Calculated properties

When amorphous La79Zr21 oxide is calculated with r²SCAN (remark: a learned potential made the glass), the static dielectric constant is 24.492.
When a-(Al2O3)0.212(HfO2)0.4(TiO2)0.388 is calculated with r²SCAN (remark: a learned potential made the glass), the static dielectric constant is 17.549.